Crystal	Symmetry	Case	Functional	Remark	Highest phonon wavenumber at q = 0 (without LO–TO splitting) [cm^-1]
AuAgIn	F-43m	-	GGA-PBEsol	without LO-TO splitting	141
LaLuScAu₃	I4/mmm, #139	-	MACE-MPA-0 (machine-learned potential)	without LO-TO splitting	168
HfIrCuIn	F-43m, #216	-	PET-OMAD-S (machine-learned potential)	without LO-TO splitting	166
ordered PbSe₀.₅Te₀.₅	P4/nmm, #129	+2.4% (001) biaxial strain	SOGGA	without LO-TO splitting	126